Simulation summary

amorphous In-Ga oxide (In:Ga = 1:5), Ga atom (with a share of the trapped electrons; neighbours O at 1.89, 1.92 and 2.09 Å; nearest metal In at 2.66 Å; 2.71 Å from the defect) at interstitial H (charge -1; as a hydroxyl; nearest metals Ga at 2.5 Å, In at 2.7 Å, Ga at 2.7 Å, Ga at 2.9 Å and Ga at 2.9 Å); HSE06 on r2SCAN geometries (remark: such values missed their lab check; a learned potential made the glass; metals trap two of the electrons, and in HSE06 such forms are almost never as stable as charge +1); quadrupole coupling C_Q of ⁷¹Ga: 20.3 MHz; field-gradient asymmetry η: 0.40
amorphous oxide of Ga and Zn in the atomic ratio 5:1, Ga atom (bonded to 5 O; 2.29 Å from the defect) at interstitial H (charge -1; as a hydroxyl; nearest metals Ga at 2.3 Å, Ga at 2.6 Å, Ga at 2.7 Å, Zn at 3.0 Å and Ga at 3.2 Å); HSE06 on r2SCAN geometries (remark: such values missed their lab check; a learned potential made the glass; metals trap two of the electrons; includes a lasting rearrangement of the glass); quadrupole coupling C_Q of ⁷¹Ga: 10.3 MHz
amorphous Ga₂O₃, Ga atom (with a share of the trapped electrons; neighbours O at 1.85, 1.87 and 1.90 Å; nearest metal Ga at 2.44 Å; 3.36 Å from the defect) at interstitial H (charge -1; as a hydroxyl; nearest metals Ga at 2.4 Å, Ga at 2.6 Å, Ga at 3.0 Å, Ga at 3.4 Å and Ga at 3.4 Å); HSE06 on r2SCAN geometries (remark: such values missed their lab check; a learned potential made the glass; metals trap two of the electrons; includes a lasting rearrangement of the glass); quadrupole coupling C_Q of ⁷¹Ga: -24.0 MHz; field-gradient asymmetry η: 0.64